Computed values

| Crystal | Space group | System | Method | Remark | Result | experiment |
|---|---|---|---|---|---|---|
| CaFeNiSi2 | I-4m2 | neutral Si-on-Fe antisite, 45-atom cell, from the pure elements | LDA | doubtful: it includes the strain energy of another functional's geometry | defect formation energy 0.59 eV | - |
| Ca-Ru-Zn compound Ca2RuZn6 | P-3m1 | (0001) surface plane, 17.4 Å film | PBEsol | - | density of states N(E) averaged over approximately E_F ± 0.2 eV 0.492 states/eV per atom | - |
| nickel chromium sulfide (NiCr2S4) | I41/amd | - | WC | doubtful | density of states N(E) averaged over approximately E_F ± 0.4 eV 0.492 states/eV per atom; spin polarization around the Fermi energy 61.15 %; maximum local spin moment 2.463 Bohr magnetons | NiCr2S4 (monoclinic, C2/m): ordered moment = 2 μB (for Cr, neutron diffraction) |
| lanthanum cobalt palladium phosphide (LaCoPdP2) | P4/nmm | (110) surface plane, 8.2 Å film | PBEsol | - | density of states N(E) averaged over approximately E_F ± 0.2 eV 0.646 states/eV per atom | - |
| Ti4C2SnPb | P2/m | - | PBEsol+DMFT | - | highest long-lived on-site d-electron moment in the paramagnetic (PM) phase 0.102 Bohr magnetons; largest instantaneous d-shell magnetic moment 1.577 Bohr magnetons; quasi-particle mass in units of the bare band mass 1.135 | - |
| chromium nitride(11-20) surface | P63/mmc | 6.6 Å film | PBEsol | doubtful | surface formation energy 2.88 J/m² | - |
| Ga4AlN3P2 | C2 | zinc incorporated on the gallium sublattice (Zn(Ga)) (4-fold site), 1 in 12 | PBEsol | doubtful: the moment doesn't fit the electron count, so bands are partly filled on this k-mesh | net μ_spin per cell 0.783 Bohr magnetons; maximum local spin moment 0.162 Bohr magnetons | - |
| CaAuGa | - | (100) film, about 8 Å thick (on the ordered crystal's own axes), with Y for the outermost Ca | r²SCAN | - | density of states N(E) averaged over approximately E_F ± 0.2 eV 0.544 states/eV per atom | - |
| palladium nickel germanide (PdNi7Ge4) | Pm | iridium incorporated on the nickel sublattice (Ir(Ni)) (site 2 of 7), 1 in 14 | vdW-DF | - | density of states N(E) averaged over approximately E_F ± 0.4 eV 0.451 states/eV per atom | - |
| Hf-Co-Ga compound Hf3Co3Ga | Cmcm | neutral missing hafnium atom (v(Hf)) (6-fold site), 42-atom cell, from the pure elements | r²SCAN | - | defect formation energy 3.54 eV | - |
| wurtzite magnesium telluride | - | beryllium incorporated on the magnesium sublattice (Be(Mg)), 12.5% Be | HSE06 | - | unit-cell edge length a 4.493 angstrom; lattice parameter c 7.337 angstrom; ⟨d_NN⟩ (dopant site, 4-fold coordination) 2.518 angstrom; relative change in volume per atom -4.749 % | - |
| Pd8CdAu7Bi2 | Cm | - | HISS | - | density of states N(E) averaged over approximately E_F ± 0.4 eV 0.276 states/eV per atom | - |
| manganese rhodium selenide (Mn3Rh2Se8) | C2/m | iridium incorporated on the rhodium sublattice (Ir(Rh)), 1 in 4 | PBEsol+DMFT | not the ground state | highest long-lived on-site d-electron moment in the paramagnetic (PM) phase 4.413 Bohr magnetons; largest instantaneous d-shell magnetic moment 4.465 Bohr magnetons | - |
| SnGe15 | Cm | neutral Li interstitial, 48-atom cell, Sn-rich | HSE06 | doubtful: it includes the strain energy of another functional's geometry | defect formation energy 0.26 eV | - |
| strontium copper platinum germanide (SrCuPtGe2) | I-4m2 | - | PET-OMAD-S (machine-learned potential) | - | lowest zone-center optical phonon frequency (negative if imaginary) 20.62 cm-1 | - |
| Ir-Ni-Zn compound Ir2Ni8Zn | C2/m | (001) surface plane, 10.9 Å film | optB88-vdW | - | net magnetization 0.39 μB/atom | - |